Calculated properties

Calculations on ZnGeN2 [P21/c, monoclinic] (-0.75% biaxial strain parallel to (001)) with GGA-PBEsol yield an energy relative to the unstrained cell of 1.396 meV/atom and a mean in-plane stress, positive in tension of -2.130 GPa.

Calculations on PtAu [Pm-3m] with rSCAN yield a density of states within about 0.2 eV of the Fermi level of 0.776 states/eV per atom, a mean Fermi velocity of 4.521 10⁵ m/s and an energy relative to the CuPt type structure of 94.55 meV/atom.

Calculations on NdOCl [P4/nmm, tetragonal] with GGA-PBEsol yield a density of states within about 0.2 eV of the Fermi level of 1.895 states/eV per atom, a spin polarisation near the Fermi level of 100 % and a largest spin moment on one atom of 2.856 μB.

With optB88-vdW, we obtain for TaN [P63/mmc] (-4.5% biaxial strain in the (0001) plane) (remark: without LO-TO splitting) a top optical phonon of 613 cm⁻¹.